First-principles data

Task: estimate the RPBE//rev-vdW-DF2 result for the reaction hfac* + O* → CF3C(O)CC(CF3)O* + OH* on Ir(100) (hfac: hexafluoroacetylacetonate) (remark: the barrier may be too low, as DFT didn't follow the whole path).
Answer: transition-state energy relative to the separately adsorbed reactants 1.03 eV

Task: estimate the rev-vdW-DF2 result for Rh(hfac)(ads) + O(ads) → Rh(CF3C(O)CC(CF3)O)(ads) + OH(ads) on Rh(100) (hfac: hexafluoroacetylacetonate) (remark: this method missed its lab check; a bond is so stretched that an adsorbate may be little more than its pieces; the barrier may be too low, as DFT didn't follow the whole path).
Answer: transition-state energy relative to the separately adsorbed reactants 1.20 eV